Calculated properties

the reaction Ru(dmbd)(CO)3* → Ru(CH3C(CH)C(CH2)CH3)(CO)3* + H* on Ru(0001) precovered with 5.0 O per nm², 1.59 nm² cell, dmbd: 2,3-dimethylbutadiene
functional: r2SCAN+rVV10//rev-vdW-DF2
remark: the same calculation in rev-vdW-DF2 missed its lab check on clean surfaces' barriers
reaction barrier measured from the adsorbed reactant: 0.95 eV
transition-state energy relative to the gas-phase reactant: -2.56 eV